HSE06-D3(BJ)//r2SCAN+rVV10 run on bare In0.5Ga0.5As(110), etch step *In + *AsH2 + HF(g) → *In-F + AsH3(g) (HF turning AsH2 into AsH3, with its F going to In; once the site has reacted with 2 HF), 1.46 nm² cell (remark: not checked against measurements; the alloy is an ordered stand-in) finished: energy of adsorption before reaction (negative = favourable) = -0.48 eV, energy of the separated products relative to the separated reactants = 0.28 eV, reaction energy before product desorption (relative to isolated reactants) = -0.86 eV, energy required to desorb the volatile reaction product = 1.13 eV
LAK on r2SCAN geometries run on non-crystalline In–Ga–Zn oxide with [In]:[Ga]:[Zn] = 3:2:1, Zn atom (bonded to 5 O; 2.46 Å from the defect) at interstitial H (charge +1; as a hydroxyl; nearest metals Ga at 2.2 Å, Ga at 2.4 Å, Zn at 2.5 Å, In at 3.0 Å and In at 3.0 Å) (remark: such values missed their lab check; a learned potential made the glass) finished: ⁶⁷Zn NQCC (C_Q) = -11.2 MHz
rev-vdW-DF2 run on H adatom on Co/Si-terminated CoSi(100) pre-dosed with PF₃ at 4.3 nm⁻², supercell area of 1.17 nm² (remark: this method missed its lab check on clean surfaces) finished: formation energy E_f with respect to gaseous H₂ = -0.23 eV, change in adsorption energy relative to the clean surface (positive = weaker binding) = 0.00 eV
optB88-vdW//rev-vdW-DF2 run on HCN adsorbed on Al/Cu-terminated η2-CuAl(001) (axes b < c < a) (remark: the same calculation in rev-vdW-DF2 missed its lab check) finished: E_ads (negative if bound) = -1.50 eV, energy of formation from CH₄(g), NH₃(g) and H₂(g) = 1.60 eV
LAK on r2SCAN geometries run on amorphous In-Ga-Zn oxide (In:Ga:Zn = 1:3:2), O atom (bonded to 1 Ga and 2 Zn; 3.28 Å from the defect) at interstitial H (charge +1; as a hydroxyl; nearest metals Ga at 2.3 Å, Zn at 2.4 Å, Zn at 2.4 Å, Ga at 2.7 Å and Zn at 2.7 Å) (remark: such values missed their lab check; a learned potential made the glass) finished: electric quadrupole coupling constant C_Q of the O-17 nucleus = 5.02 MHz
r2SCAN+rVV10 run on surface formed by adsorbing HBr on bare rutile SnO₂(110) at an areal density of 0.8 nm⁻², 1.29 nm² supercell (remark: sensitive to the slab's thickness) finished: mean QTAIM (Bader) atomic charge of added H bonded to 1 O = 0.62 e, average H–O distance for added H with 1 bonded O neighbours = 0.977 Å
transition-state theory with Eckart tunneling on CCSD(T)//ωB97X-D3(BJ) run on gas-phase reaction TiCl₄ + CH₃CH₂OH → Ti(CH₃CH₂O)Cl₃ + HCl (remark: the same calculation in ωB97M-V missed its lab check on rates; its basis overbinds saddles with such heavy atoms, so the barrier is probably too low) finished: base-10 logarithm of the limiting high-pressure rate constant k∞ in cm³ molecule⁻¹ s⁻¹ at 100 °C = -16.7, base-10 logarithm of the limiting high-pressure rate constant k∞ in cm³ molecule⁻¹ s⁻¹ at 200 °C = -16.2, base-10 logarithm of the limiting high-pressure rate constant k∞ in cm³ molecule⁻¹ s⁻¹ at 300 °C = -15.9, base-10 logarithm of the limiting high-pressure rate constant k∞ in cm³ molecule⁻¹ s⁻¹ at 400 °C = -15.6
RPBE//rev-vdW-DF2 run on the reaction RuCl2(CO)3(g) + 5/3 Al(CH3)3(g) → RuAl(s) + 2/3 AlCl3(g) + 5/2 C2H6(g) + 3 CO(g) (remark: this method missed its lab check, putting depositions too far uphill) finished: electronic reaction energy ΔEr = -2.58 eV, ΔG_rxn (200 °C, each gas at 1 bar) = -4.24 eV, ΔG_rxn (300 °C, each gas at 1 bar) = -4.58 eV, ΔG_rxn (400 °C, each gas at 1 bar) = -4.91 eV
rev-vdW-DF2 run on α-quartz SiO2(10-10) with 7.6 vicinal silanols per nm², ordered monolayer of the aminosilane C10H17NSi (O-H* + R-SiMe2(NMe2) → O-SiMe2R* + HNMe2, R = phenyl), 2.55 molecules per nm², 2 per cell (remark: this kind of calculation missed its lab check; such changes were mostly too negative) finished: ΔΦ (vacuum level shift, no band bending) = -1.14 eV
PBEsol on HSE06 geometries run on bixbyite In₂O₃ [Ia3̄], O self-interstitial neighboring a Ga substitutional on In, charge +1, spin 1/2, on the In site with 6 O at a mean 2.19 Å, about C1 symmetry, nucleus: In with 6 O at 2.13 to 2.24 Å, 4.7 Å from the atom with the most spin finished: NQCC of ¹¹⁵In = -86.8 MHz, spin-up minus spin-down electron count in the atom's Voronoi cell = 0.002 electrons
ωB97M-V//r2SCAN+rVV10 run on amorphous Ta2O5 with 4.7 OH per nm², reaction O-Zr(C5H5)(NMe2)2* + H2O → O-Zr(C5H5)(NMe2)(OH)* + HNMe2 (co-reactant's ligand exchange; following O-H* + ZrCp(NMe2)3 → O-Zr(C5H5)(NMe2)2* + HNMe2; the grafted Zr is bonded to one O of the surface; one surface proton has also moved), 1.27 nm² cell (remark: r2SCAN+rVV10 missed its lab check on barriers; a barrierless path may exist; a lower path may exist; one patch of a glass that a learned potential made; the starting surface has a lower form) finished: activation barrier relative to an intermediate = 0.62 eV, ETS relative to separated reactants = -0.67 eV
LAK on r2SCAN geometries run on amorphous In-Ga oxide (In:Ga = 1:5), O atom (bonded to 1 In and 2 Ga; 2.45 Å from the defect) at an O vacancy (charge +2; the missing O was bonded to 1 In and 2 Ga; nearest metals Ga at 2.1 Å, Ga at 2.3 Å, In at 2.4 Å, Ga at 3.1 Å and Ga at 3.2 Å) (remark: such values missed their lab check; a learned potential made the glass; includes a lasting rearrangement of the glass) finished: electric quadrupole coupling constant C_Q of the O-17 nucleus = 5.81 MHz
ωB97M-V/C-PCM//B3LYP-D4 run on H₃O⁺-assisted hydrolysis of Si(OH)₃–OSi(OH)₂F (a cluster mimicking SiO₂) at the Si–O bond in water, explicit solvation by 3 further H2O, 1 mol dm⁻³ etchant, by an associative mechanism (remark: this method missed its lab check; a structure keeps a stray imaginary mode; probably too high, as the hydronium must stay beside the bond) finished: relative Gibbs energy of TS3 (Si-O scission and H transfer, 25 °C, separated reactants = 0) = 93.1 kJ/mol
r2SCAN+rVV10//rev-vdW-DF2 run on atomic molybdenum on the Mo(321) surface precovered with oxygen at 16.2 atoms/nm², supercell area of 1.11 nm² (remark: the same calculation in rev-vdW-DF2 missed its lab check on clean surfaces) finished: formation energy relative to Mo(s) = 1.06 eV, change in adsorption energy relative to the clean surface (positive = weaker binding) = 0.48 eV
r2SCAN+rVV10 run on single Nb adatom at a close-packed step on vicinal Ir(100) finished: minimum Ir distance at the step's foot = 2.51 Å, Bader charge at the step's foot = 1.37 e, absolute Hirshfeld spin moment at the foot of the step = 0.00 μB
PBE0-D3(BJ)//ωB97X-D3(BJ) run on gas-phase oxygen transfer Pt(acac)2 + N2O → PtO(acac)2 + N2, acac: acetylacetonate (remark: the same calculation in ωB97M-V missed its lab check on activation energies; a far lower saddle may exist) finished: ΔH‡ (298 K, singlet path, vs. separated reactants) = 205.2 kJ/mol
r²SCAN run on cubic tantalum nitride TaN [Fm3̄m], isolated 0.38 nm thick (111) slab, 3 atomic layers, Ta-terminated on both sides, T = 300 K, transport along [12̄1] (remark: not checked against measurements) finished: ballistic conductance per width G/W at -0.2 eV relative to the Fermi level = 5.22 G₀/nm, ballistic conductance per width G/W at -0.1 eV relative to the Fermi level = 5.49 G₀/nm, ballistic conductance per width G/W at +0.1 eV relative to the Fermi level = 5.91 G₀/nm, ballistic conductance per width G/W at +0.2 eV relative to the Fermi level = 6.13 G₀/nm
PBEsol on HSE06 geometries run on hexagonal La2O3 [P-3m1], Zn on La's site, charge 0, spin 1/2, about Cs symmetry, nucleus: La with 7 O at 2.34 to 2.79 Å, 2.75 Å from the atom with the most spin, mean of 2 alike (remark: a lower, rearranged state exists) finished: spin-up minus spin-down electron count in the atom's Voronoi cell = -0.005 electrons
r2SCAN+rVV10 run on adsorbate-free Ru(0001), band of the skeletal bend at C bonded to Ni, O and Ru (mixed with the skeletal bend at Ni bonded to three C and three Ru; skeletal bend at Ru bonded to C, Ni and 9 Ru; the higher in wavenumber of 2 such; 2 modes per cell) at the reacting site after the step Ni(CO)4 → Ni(CO)3* + CO*, 1.0 nm² surface cell (remark: not checked against measurements; the product may have lower forms) finished: out-of-plane IR intensity per cell = 0.2 km/mol
PBEsol on r2SCAN geometries run on orthorhombic nickel silicide Ni₂Si [Pnma], In diffusion via vacancies, at a Ni lattice site with a paired Ni vacancy, cell axes ordered b < a < c (remark: the same calculation in r2SCAN missed its lab check) finished: diffusion activation energy at constant vacancy concentration = 1.11 eV
HSE06 on r2SCAN+rVV10 geometries run on non-polar orthorhombic (Pbcn) HfO2 with Al on 6.25% of the cation sites and Nb on 6.25% of the cation sites, clamped to the polar phase's (001) plane at -2% biaxial strain, in its own lowest orientation, one quasi-random Hf28Al2Nb2O64 cell (remark: not checked against measurements) finished: energy relative to the polar orthorhombic Pca2_1 film = -77.0 meV per formula unit
CCSD(T)//ωB97X-D3(BJ) run on gas-phase electron-impact dissociative ionization Mn(O₂CH)₂ + e⁻ → O₂CH⁺ (rearranged) + Mn(O₂CH) + 2e⁻ (remark: not checked against measurements) finished: thermodynamic threshold energy at 0 K = 12.53 eV
r2SCAN with a full core hole run on reduced-density amorphous InGaZnO₄ (ρ = 5.24 g cm⁻³), O atom (of those within 4 Å) whose 1s level changes most at an O vacancy (charge 0) (remark: such values missed their lab check; a learned potential made the glass; some sites aren't minima in HSE06; some sites include a lasting rearrangement of the glass) finished: first-moment (centroid) shift ΔE of the O K-edge absorption versus the same atom in the defect-free host, mean for 33 sites = 0.06 eV, O K-edge XANES centroid shift vs. the same atom without the defect (min of 33 sites) = -0.27 eV, O K-edge absorption centroid shift relative to the same atom without the defect, maximum over 33 sites = 0.50 eV, 1σ dispersion of the change in X-ray absorption centroid position at the oxygen K edge over 33 sites = 0.20 eV, O K-edge absorption centroid shift relative to the same atom without the defect, averaged over the 4 sites coordinated by 1 Ga and 2 Zn = 0.09 eV, O K-edge absorption centroid shift relative to the same atom without the defect, averaged over the 3 sites coordinated by 1 Ga and 3 Zn = 0.03 eV
optB86b-vdW on r2SCAN geometries run on Al [Fm-3m], dissolved Bi (remark: the same calculation in r2SCAN missed its lab check on differences between solutes) finished: equilibrium activation energy for diffusion by the vacancy mechanism, relative to its most stable site = 0.66 eV